DFT results

1. W(s) formation from W(C₆H₆)₂(g) and 18 CH₃CH₂OH(g) with 18 CH₃CHO(g) and 12 CH₄(g) as by-products: RPBE//rev-vdW-DF2 (remark: this method missed its lab check, putting depositions too far uphill) reaction energy from total electronic energies -2.95 eV, ΔG at 200 °C with each gas at 1 bar -13.35 eV, ΔG at 300 °C with each gas at 1 bar -15.09 eV, ΔG at 400 °C with each gas at 1 bar -16.83 eV
2. amorphous InGaZnO_x (In/Ga/Zn molar ratio 1/1/2), O atom (neighbours Ga at 1.87 Å (which has 4 O), Zn at 2.00 Å (4 O), In at 2.04 Å (4 O); 2.48 Å from the defect) at an O vacancy (charge +2; the missing O was bonded to 1 In, 1 Ga and 1 Zn; nearest metals In at 2.2 Å, Ga at 2.3 Å, Zn at 2.4 Å, Zn at 3.2 Å and Zn at 3.3 Å), 1 eV broadening, energies calibrated against the measured ZnO peak: r2SCAN with a full core hole (remark: not checked against measurements; a learned potential made the glass) O K-edge XAS peak cross-section (1st of 3 peaks) 0.40 Mb, absolute height of the 2nd of 3 peaks in the oxygen K-edge absorption spectrum 1.05 Mb, photoabsorption cross-section σ at the 3rd of 3 O K-edge peaks 0.44 Mb
3. clean Mo(110), band of the in-plane vibration of H bonded to three Mo (the higher in wavenumber of 2 such; one mode per cell) at the reacting site after the step AlHMe2 → AlMe2* + H*, 1.1 nm² surface cell: r2SCAN+rVV10 (remark: such values missed their lab check in r2SCAN+rVV10; the product may have lower forms) harmonic frequency ω 826 cm⁻¹, harmonic wavenumber after deuteration (H → D) 585 cm⁻¹
4. reaction Ir(MeCp)(cod)* → Ir(cyclo[C(CH2)CHCHCHCH])(cod)* + H* on Ir(211), cod: 1,5-cyclooctadiene: r2SCAN+rVV10//rev-vdW-DF2 (remark: the same calculation in rev-vdW-DF2 missed its lab check; an adsorbate's ring lies on the surface, and has nearly left its metal) activation energy from the adsorbed reactant 0.44 eV
5. HI on acac-precovered Rh(111) (1.9 acac/nm²), 1.57 nm² cell, acac: acetylacetonate: rev-vdW-DF2 (remark: this method missed its lab check on clean surfaces) ΔE_ads (negative for stable adsorption) -0.68 eV
6. h-BN-like Zn₀.₆₇Mg₀.₃₃O with 4.17% Sc and 2.08% compensating vacancies on the cation sublattice, constrained to be planar, fully relaxed Zn₂₉Mg₁₆Sc₂O₄₈ supercell, one special quasi-random structure: r2SCAN+rVV10 average effective coordination number of O 4.6, mean bond distance of O to its bonded neighbours 2.034 Å
7. O interstitial near the amorphous Al₂O₃/amorphous In₃GaZn₂O₈ interface, 2.9 Å deep in amorphous Al₂O₃ measured from interface 2, +2 state with 2 Al and 1 In neighbours, -2 state with 2 Al and 1 Zn neighbours: HISS (remark: one site in one model; the defect moves or rebonds away from this site; its depth differs with its charge; the same calculation in HSE06 missed its lab check) disproportionation energy U_eff for 2 D^q → D^(q+1) + D^(q−1), q = 0 1.17 eV
8. clean Si(001)-2×1, band of the rock of SiH3 bonded to Si (2 modes per cell) at the reacting site after the step Si2H6(g) → Si2H5* + H* (at neighbouring atoms of two dimers in one row (bare Si and bare Ge)), 2.4 nm² cell: DFT (PBEsol) (remark: not checked against measurements; the product may have lower forms) infrared intensity per cell for polarization perpendicular to the surface 3.3 km/mol
9. WF₆* → WF₅* + F* on the Si-terminated tetragonal WSi₂(112) surface with 3.2 N(CH₃)₂/nm² preadsorbed, supercell area of 1.24 nm²: harmonic transition-state theory on rev-vdW-DF2 (remark: this method missed its lab check on clean surfaces' barriers; any barrier to entering the layer is left out; may be too fast, as any rise to the separated fragments isn't counted) log10 of the reactive uptake coefficient at 300 °C, excluding site blocking by the layer 0.0
10. ferroelectric orthorhombic hafnium(IV) oxide, magnesium on the hafnium site complexed with magnesium on the hafnium site, charge -1, spin 1/2, about C1 symmetry, nucleus: Hf with 7 O at 2.04 to 2.30 Å, 2.3 Å from the atom with the most spin: PBEsol on HSE06 geometries (remark: this charge is never the stable one; the electron may be partly the host's own; the isotropic part lacks core polarization) isotropic hyperfine coupling constant of ¹⁷⁷Hf -6.45 MHz, ¹⁷⁷Hf anisotropic hyperfine parameter b (A∥ = a + 2b) -0.36 MHz
11. subsurface N_i beneath Si/Ti-terminated TiSi(210), axes b < c < a, the most weakly bound atom of an adsorbed layer of 10.3 N atoms/nm² (10 per cell), with the others left on the surface, most stable site 2.15 to 4.3 Å deep: rev-vdW-DF2 (remark: the layer reconstructs the surface, and other reconstructions may be lower) N z-coordinate relative to the top atoms of the clean slab (positive towards vacuum) -4.36 Å, shortest N–Si distance 1.94 Å, shortest N–Ti distance 1.98 Å, distance between N and its nearest N neighbour in the adsorbed layer 5.36 Å, net Bader charge of N -1.75 e
12. a Ga vacancy near the interface of Al2O3 on In0.5Ga0.5As(110), 9.1 Å into the In0.5Ga0.5As from interface 2, the lower (110) face of In0.5Ga0.5As against Al2O3, at a site bonded to 4 As: HISS (remark: one site in one model; the same calculation in HSE06 missed its lab check) disproportionation energy U_eff for 2 D^q → D^(q+1) + D^(q−1), q = -2 0.25 eV